With rev-vdW-DF2, we obtain for the band of the Hf-Cl stretch of Cl bonded to Hf (mixed with the torsion of OH bonded to Si; one mode per cell) at the reacting site after the step O-H* + HfCl4 → O-HfCl3* + HCl on amorphous SiO2 with 4.1 OH per nm² (1.5 nm² cell) (remark: one small patch, and a learned potential made the glass; the product may have lower forms) a mean length of the stretching bonds of 2.314 Å.